First-principles data

monoclinic SnPbSi₃Ge₅ in Cm by r2SCAN -> ΔE_mix vs. Imm2 Sn₂Si₃Ge₅ and Imm2 Pb₂Si₃Ge₅ 1.089 meV/atom